DFT results

CuIn$_3$(010) surface (space group P2$_1$/m, no. 11), 3.9 Å thick film by BEEF-vdW (remark: doubtful: it includes the strain energy of another functional's geometry) → surface energy 0.57 J/m²
Ti3TaIn2 (space group P4/mmm), (110) surface, 7.0 Å film by PBEsol → surface energy 1.81 J/m²
BeZnS$_2$(11$\bar{2}$0) surface (space group Cm, no. 8), 5.4 Å thick film by MS1 (remark: doubtful: it includes the strain energy of another functional's geometry) → surface energy 0.49 J/m²
Mg$_3$Zr$_4$(0001) surface (space group P6$_3$/m, no. 176), 7.5 Å thick film by HSE06 (remark: doubtful: it includes the strain energy of another functional's geometry) → surface energy 1.36 J/m²
Mg8La (space group I4/mmm), (110) surface, 6.8 Å film by mBEEF (remark: doubtful: it includes the strain energy of another functional's geometry) → surface energy 0.76 J/m²
MnCo5Ga6 (space group Immm), (001) surface, 6.0 Å film by MACE-MPA-0 (machine-learned potential) → surface energy 1.44 J/m²
Mg$_5$Pd$_6$Sn(001) surface (space group P2/m, no. 10), 19.9 Å thick film by r²SCAN+rVV10 → surface energy 1.45 J/m²
LaO$_2$(010) surface (space group C2/m, no. 12), 8.2 Å thick film by PBEsol → surface energy 0.99 J/m²